Calculated properties

With transition-state theory on r²SCAN+rVV10, we obtain for the reaction O-H* + SiPh(OMe)3 → O-SiPh(OMe)2* + MeOH (SiPh(OMe)3 = trimethoxy(phenyl)silane) on non-crystalline SiO$_{2}$ with 4.1 surface OH groups per square nanometer (1.45 nm² cell, gas at 10 Pa) (remark: this method missed its lab check on sticking probabilities; one patch of a glass that a learned potential made; the slab has a lower form) a log10 of the net rate per site in s⁻¹ at 150 °C, for this reaction in the absence of competing ones of -4.6, a log10 of the net rate per site in s⁻¹ at 250 °C, for this reaction in the absence of competing ones of -4.3, a log10 of the net rate per site in s⁻¹ at 350 °C, for this reaction in the absence of competing ones of -4.5 and a log10 of the net rate per site in s⁻¹ at 450 °C, for this reaction in the absence of competing ones of -4.6.